## HgCd$_{4}$Te$_{5}$ (No. 160)
Boltzmann equation in r2SCAN+rVV10 results
ratio of coherence conductivity κ$_{c}$ to total lattice thermal conductivity κ$_{L}$ at 300 K (BTE with the r2SCAN functional): 8.00 %
highest-to-lowest directional ratio of lattice thermal conductivity κ$_{l}$ at 300 K obtained by solving the BTE with r2SCAN force constants: 1.48
lattice thermal conductivity along the least conductive direction at 300 K (BTE, r2SCAN): 0.99 W/m·K
average phonon broadening relative to mode frequency at 300 K from the BTE with the r2SCAN functional: 4.70 %
BTE-calculated mean phonon thermal conductivity κ$_{ph}$ at 300 K using the r²SCAN functional: 1.30 W/m·K

## KHgAs (No. 194)
r2SCAN+rVV10 results
formation energy per atom: -0.5 eV atom⁻¹

## Ni3Sn2 (Pnma), (011) surface, no spin
r2SCAN results
electron work function: 4.6 eV

## Ba$_{3}$Ga$_{2}$Ge$_{2}$ (No. 71)
r2SCAN results
phonon-limited resistivity at 300 K along the most conductive direction (r2SCAN): 52.61 μΩ cm
resistivity ratio of the least conductive to the most conductive direction at the r2SCAN level: 14.73
Ziman resistivity ρ$_{e}$-ph at T = 77 K (r²SCAN): 21.25 μΩ cm
temperature coefficient of resistivity (TCR) due to electron-phonon scattering at 300 K, calculated with r2SCAN: 0.345 % per K
Drude mean free time of electrons at 300 K from the r2SCAN functional: 10.3 fs
unscreened plasma frequency ω$_{p}$ from the r²SCAN functional: 2.16 eV

## TiGeSi (Fdd2)
r2SCAN results
shear modulus μ: 107 GPa
Young's modulus: 254 GPa

## Ni$_{2}$V$_{2}$O$_{7}$ (No. 14)
r2SCAN+U, quasi-harmonic to first order results
mean linear thermal expansivity α (r2SCAN+U, T = 300 K): 6.7 10⁻⁶/K
mean linear thermal expansion coefficient from 300 to 1000 K calculated with r2SCAN+U: 8.1 10⁻⁶/K
average Grüneisen parameter at 300 K (r2SCAN+U): 0.86
r2SCAN+U thermal pressure coefficient at 300 K: 2.29 MPa/K

## Zn$_{5}$SeS$_{4}$ (No. 119)
r2SCANh results
theoretical E$_{gap}$: 3.1 eV

## TiAl$_{2}$Si (No. 139)
Meep, on r2SCAN results
contrast for dense lines and spaces on the mask: 90.4 %
mask's best-focus shift between two pitches: 13.3 nm

## Li$_{2}$ZnMnF$_{6}$ (No. 146)
r2SCAN results
atomic volume: 11 A^3/atom

## Fe$_{5}$Ir (111) (No. 65)
r2SCAN results
surface energy γ: 2.6 J/m^2

## Li$_{5}$Ca$_{3}$Ag$_{2}$ (No. 127)
isotropic Eliashberg theory in r2SCAN results
T$_{c}$ from the isotropic Eliashberg equations using r2SCAN with any SOC correction applied: 0.0 K

## Li$_{2}$Si$_{2}$O$_{5}$ (No. 37)
PBEsol, with HSE06's band energies results
acoustic-phonon resistivity share ρ$_{ac}$/ρ for electrons (nearest 5%): 20 %
τ$_{m}$ (electrons): 30 fs
electron mobility μ$_{e}$ along the most favorable axis, from full electron–phonon matrix elements: 99 cm²/Vs
thermopower magnitude at an electron density of 10¹⁸ cm⁻³ from the same model: 370 μV K⁻¹
m*$_{DOS}$ (electrons, HSE06 bands): 0.56 m₀
n-type weighted mobility μ$_{n}$(m$_{d}$*/m$_{0}$)^(3/2): 38 cm²/Vs

## BeAl$_{2}$SiN$_{4}$ (No. 121)
strained cells' levels (r2SCAN, without spin-orbit coupling) results
hole deformation potential: 2.5 eV

## orthorhombic CPrRu2Si (No. 63)
phonons alone in r2SCAN, at 300 K results
r2SCAN electron mean free path at 300 K, including any spin-orbit correction: 5.0 nm
resistivity due to electron-phonon scattering at 300 K: 37.57 μΩ cm

## CaFe$_{3}$Si$_{4}$O$_{12}$ (No. 5), element: Fe
PBEsol+U+V results
mean Hubbard parameter U from linear-response calculations: 7.11 eV
mean linear-response V (metal–ligand): 0.95 eV
d-projected weight at the valence-band maximum (VBM) within PBEsol+U+V: 34 %

## ZnTe (F-43m), temperature: 900, bands: hse06, doping: 20
Boltzmann transport at a constant relaxation time (r2SCAN's bands fitted to HSE06's, with spin-orbit coupling) results
CRTA Seebeck coefficient α at an n-type carrier density of 10²⁰ cm⁻³ and 900 K: -179 μV K⁻¹
electron m*$_{cond}$ at n = 10²⁰ cm⁻³ and 900 K: 0.22 m₀
Fermi surface complexity factor at 900 K for an electron concentration of 10²⁰ cm⁻³: 4.2
power factor S²σ at optimal electron doping at 900 K for a relaxation time of 10 fs: 85.3 μW/(cm K²)
maximum n-type power factor along the best axis at 900 K (τ = 10 fs): 85.3 μW/(cm K²)
best-to-worst-axis S²σ ratio at 900 K, at the electron concentration that maximises the best-axis S²σ: 1.0